{"compound": "SrGe3", "space_group": "I4/mmm", "method": "r2SCAN", "interband ε2 (0.5 eV)": 125, "interband ε2 (0.75 eV)": 55, "interband ε2 (1 eV)": 30, "interband ε2 (1.25 eV)": 24, "interband ε2 (1.5 eV)": 20, "interband ε2 (2 eV)": 15}
{"compound": "Mg2Rh5Si2As", "space_group": "P4/mbm", "method": "r2SCAN", "interband ε2 (0.5 eV)": 60, "interband ε2 (0.75 eV)": 39, "interband ε2 (1 eV)": 36, "interband ε2 (1.25 eV)": 31, "interband ε2 (1.5 eV)": 24, "interband ε2 (2 eV)": 22}
{"compound": "SrAu4Bi", "space_group": "F-43m", "method": "r2SCAN", "interband ε2 (3 eV)": 14, "interband ε2 (5 eV)": 7.1}
{"compound": "BaZnInGa2", "space_group": "Imm2", "method": "r2SCAN", "interband ε2 (3 eV)": 18, "interband ε2 (5 eV)": 5.0}